{"compound": "Mo(HCl)(NH2)Cl2 on Mo/N-terminated β-Mo2N(001)", "method": "optB88-vdW//rev-vdW-DF2", "remark": "the same calculation in rev-vdW-DF2 missed its lab check; some starts fell apart, so it may be short-lived", "E_form using solid Mo and HCl, NH3 and H2 gases as references [eV]": -4.64}
{"compound": "cyclo[CH2CHCHCHCHCH] adsorbed on Mo(110)", "method": "rev-vdW-DF2", "remark": "this method missed its lab check", "formation energy w.r.t. CH4(g) + H2(g) [eV]": 3.98}
{"compound": "interstitial O in amorphous In-Ga-Zn-O with an In:Ga:Zn atomic ratio of 1:1:2", "system": "at a site where it rests at charge 0 as a peroxide ion, with O bonded to Ga at 2.13 Å, Zn at 2.16 Å, In at 2.22 Å, and O bonded to Ga at 1.91 Å, Zn at 2.10 Å, Zn at 2.11 Å, Fermi level at the conduction band minimum, against ½O2", "method": "DFT (r2SCAN)", "remark": "a learned potential made the glass; not checked against measurements, and a related check on crystals missed; one site in one model", "charged-state formation energy (q = 0) [eV]": 0.93}
{"compound": "an O vacancy near the interface of nitrided SiO2 on the polar faces of 4H-SiC", "system": "5.4 Å into the amorphous SiO2 from interface 2, the C face, (000-1), of 4H-SiC against nitrided SiO2, at a site bonded to 2 Si, Fermi level at the VBM of 4H-SiC, against O2 molecules", "method": "DFT (r2SCAN)", "remark": "one site in one model; a lower state of another sort isn't counted; not checked against measurements", "ΔH_f (q = +1) [eV]": 5.92}
{"compound": "Sc(CH3NC(CH3)NCH2)Cp2 adsorbed on Al/Sc-terminated Al3Sc(111)", "method": "RPBE//rev-vdW-DF2", "remark": "the same calculation in rev-vdW-DF2 missed its lab check; some starts fell apart, so it may be short-lived", "E_form using solid Sc and CH4, NH3 and H2 gases as references [eV]": 15.69}
{"compound": "SiH2SiH2 adspecies on the Si termination of NbSi2(10-12)", "method": "r2SCAN+rVV10//rev-vdW-DF2", "remark": "the same calculation in rev-vdW-DF2 missed its lab check; an adsorbate has partly split", "formation energy w.r.t. SiH4(g) + H2(g) [eV]": -1.63}
{"compound": "interstitial O2 in an amorphous In–Ga–Zn oxide with atomic ratio In:Ga:Zn = 2:1:2", "system": "site: beside a void, species at charge 0: triplet O2, metal bonds: Zn at 2.45 Å for one O and none for the other, Fermi level: CBM, reference: O2 gas", "method": "DD-PBE0", "remark": "a learned potential made the glass; not checked against measurements, and a related check on crystals missed; without dispersion; one site in one model; includes a lasting rearrangement of the glass", "charged-state formation energy (q = 0) [eV]": 1.56}
{"compound": "interstitial O in amorphous InGaZnO4", "system": "at a site where it rests at charge 0 as a peroxide ion, with O bonded to Ga at 1.84 Å, In at 2.18 Å, and O bonded to Zn at 1.98 Å, Zn at 2.02 Å, Fermi level at the conduction band minimum, against ½O2", "method": "DD-PBE0", "remark": "a learned potential made the glass; not checked against measurements, and a related check on crystals missed; one site in one model", "charged-state formation energy (q = 0) [eV]": 1.02, "charged-state formation energy (q = -2) [eV]": -1.77}
{"compound": "c-CH2CH2CH2CH2CH2CH2CH2CH/Cu(111)", "method": "RPBE//rev-vdW-DF2", "remark": "the same calculation in rev-vdW-DF2 missed its lab check", "formation energy w.r.t. CH4(g) + H2(g) [eV]": 8.60}
{"compound": "self-trapped holes (a peroxide at charge +2) in amorphous In-Ga-Zn oxide (In:Ga:Zn = 2:1:3)", "system": "on atoms within a few Å of an O site at the top of the valence band, originally bonded to Zn at 1.89 Å, Zn at 1.92 Å, Zn at 1.96 Å, In at 2.11 Å, Fermi level at the conduction band minimum, against the perfect film", "method": "DFT (r2SCAN)", "remark": "a learned potential made the glass; not checked against measurements, and a related check on crystals missed; one site in one model", "charged-state formation energy (q = +2) [eV]": 2.22}
{"compound": "interstitial O in amorphous In-Zn oxide (In:Zn = 1:1)", "system": "at a site where it rests at charge 0 as a peroxide ion, with O bonded to Zn at 2.12 Å, In at 2.19 Å, and O bonded to In at 2.25 Å, In at 2.34 Å, In at 2.55 Å, Fermi level at the conduction band minimum, against ½O2", "method": "DD-PBE0", "remark": "a learned potential made the glass; not checked against measurements, and a related check on crystals missed; one site in one model; includes a lasting rearrangement of the glass", "charged-state formation energy (q = -2) [eV]": -0.69}
{"compound": "Si-terminated NiSi2(111) slab with adsorbed cyclo[C(CHCH3)CCHCHCH]", "method": "optB88-vdW//rev-vdW-DF2", "remark": "the same calculation in rev-vdW-DF2 missed its lab check", "formation energy w.r.t. CH4(g) + H2(g) [eV]": 6.85}